{"formula": "a-ZrO₂ with an Au₃Ni metal gate", "xc": "r2SCAN with HSE06 band edges", "remark": "a learned potential made the glass; doubtful", "hole barrier [eV]": 3.116}
{"formula": "crystalline ScVN2 on amorphous Al2O3 with 7 O/nm² between them", "xc": "r2SCAN with HSE06 band edges", "remark": "a learned potential made the glass; doubtful", "hole barrier [eV]": 4.23}
{"formula": "a-Al₂O₃ with a largely disordered Pt₃Sr metal gate, with 7 interfacial O atoms per nm²", "xc": "r2SCAN with HSE06 band edges", "remark": "a learned potential made the glass; doubtful", "hole barrier [eV]": 3.557}
{"formula": "a-ZrO₂ with a Ti₃W metal gate", "xc": "r2SCAN with HSE06 band edges", "remark": "a learned potential made the glass; doubtful", "hole barrier [eV]": 4.131}